Calculated properties

- Sc2GaAl2N5 (space group R3m), neutral Al vacancy (site 1 of 2), 40-atom cell: r2SCAN meta-GGA mean outward relaxation of the nearest neighbours around the defect 0.116 Å, max. displacement of host atoms 0.130 Å
- Al1 Co1 Cu3 (space group No. 107): HISS near-Fermi-level density of states (DOS, window half-width ≈ 0.2 eV) 0.237 states/eV per atom, near-E_F spin polarization -16.00 %, largest on-site spin moment 2.274 μ_B
- Pt1 Sb1 Se1(010) (space group No. 31), 20.7 Å thick film: HSEsol (remark: doubtful: it includes the strain energy of another functional's geometry) specific surface energy 1.38 J/m^2
- Al1 As3 Ga2 (space group No. 157): DFT-LDA hole effective mass (harmonic mean over directions) 0.123 m_e
- Si3 Y1 (space group No. 139), In on the Si site (InSi) (site 2 of 2), 1-in-24 replacement: GGA-PBEsol near-Fermi-level density of states (DOS, window half-width ≈ 0.4 eV) 0.379 states/eV per atom
- Ba1 Bi1 Li1(100) (space group No. 129), 7.5 Å thick film: GGA-PBEsol electron affinity χ 2.40 eV
- Mg3 Pb4 Se7 (space group No. 12): HSE06 hybrid DFT E_form -0.88 eV atom⁻¹
- Al1 Zn1(100) (space group No. 129), 4.2 Å thick film: PET-OMat-S (machine-learned potential) specific surface energy 0.90 J/m^2